{"formula": "FeRh2", "sg": "No. 139", "xc": "r2SCAN", "largest atom-resolved magnetic moment [Bohr magnetons]": 3.20, "saturation magnetisation μ_0M_s [T]": 0.00, "abs((N_↑ − N_↓)/(N_↑ + N_↓)) at E_F [%]": 0.00, "energy advantage of parallel spin alignment over the best alternative arrangement [meV per magnetic atom]": -124}